Crystal  Space group  Theory  K_0 [GPa]
RbK₂NaBr₄  P2/m  PBEsol  16
HfTiMnCo  P4mm  PET-OMat-S (machine-learned potential)  165
HfZr₂TiO₈  Cmmm  r2SCAN  223
TiAu3  P4/mmm  PBEsol  165
Pb₂SrS₃  Immm  PBEsol  58
Na₂AcYS₄  P2/m  PBEsol  42
Cu₂PdZn₄  I4/mmm  PET-OMAD-S (machine-learned potential)  116
Sn7Ge3Pb2  P3m1  PBEsol  43
IrRhCuGa  F4̄3m  HSE06  230
AgCu₄Sn  F4̄3m  HSE06  104
La₂Zr₃Zn₂  R3m  PBEsol  66
TaNb3Au2  Amm2  HSE06  187